Simulation summary

Crystal & Method & Result \\
\hline
P_Ge on the film side of the a-Ti₀.₃₃(Si,Ge)0.67/Si₀.₅Ge₀.₅ interface (site 5, coordinated by 3 Ti and 2 Si, sample 3) & HSE06 with spin–orbit coupling & segregation energy relative to the bulk -1.45 eV; change in electron barrier height (ΔΦ_B,n) 0.0611 eV \\
As hop via Si³⁺-O-Si⁴⁺ at the Si(111)–SiO₂ interface (model A, crossing site 25, ∠Si-O-Si = 142°, ε = -5.0%) & PET-MAD (a learned potential) & ΔE_f referenced to the same atom in the Si crystal 3.69 eV; site energy difference (final site minus initial site) 0.148 eV \\
pristine Σ9(221) Cu GB & LDA (VASP, on a learned potential's structure) & γ_GB 0.953 J m-2 \\
Si(111)/SiO₂ interface (model A, -3.0% strain) with Al hopping along the O–Si⁴⁺–O segment around site 9 (Si–O–Si bond angles: 133°, 132°) & PET-MAD (a learned potential) & ΔE_f referenced to the same atom in the Si crystal 1.89 eV; site energy difference (final site minus initial site) 0.342 eV \\
oxygen on the (111) face of aluminum & r²SCAN (VASP) & O adsorption energy at 1/4 ML coverage -4.48 eV; ΔΦ at 1/4 ML 0.26 eV \\
O* on the Tc monolayer of Tc/Ir/Re(0001) with +6% applied strain & PET-MAD (a learned potential) & O adsorption energy at 1/4 ML coverage -4.95 eV; differential E_ad of O (θ from 1/4 to 1/2 ML) -4.67 eV; energy of adsorption of additional oxygen from 1/2 up to 1 monolayer coverage -4.05 eV; ν_⊥(O) at 1/4 ML 480 cm^-1 \\
a Σ5(310) grain boundary in Mo with O in hole 1 and O in hole 2 & PET-MAD (a learned potential) & segregation energy per defect -2.47 eV; excess free volume 1.09 Å \\
Σ11(113) grain boundary in Rh with substitutional Cl at the loose site & LDA (SIESTA, on a learned potential's structure, single-ζ) & area-specific resistance (ASR) 0.7377 fΩ m² \\
a-Ti₀.₅₀Si₀.₅₀/Si contact sample #27 with Si-site Se in the film (site #10, neighbors 7 × Ti, 1 × Si) & PET-MAD (a learned potential, unrelaxed) & segregation energy relative to the bulk -1.60 eV \\
Ru (101̄1) GB + S interstitial (site #1) & PET-MAD (a learned potential) & segregation energy per defect -0.218 eV; γ_GB 0.134 J m-2; excess free volume 1.04 Å \\
O₂ on Hf(0001) at an oxygen coverage of 1/2 ML & PET-MAD (a learned potential) & dissociation barrier of O₂ 0.00 eV; O₂ dissociative chemisorption energy -13.4 eV \\
Σ = 13 (510) molybdenum grain boundary with S inserted into interstice 1 & LDA (CP2K, unrelaxed, basis: double-ζ polarised) & area-specific resistance (ASR) 0.7311 fΩ m² \\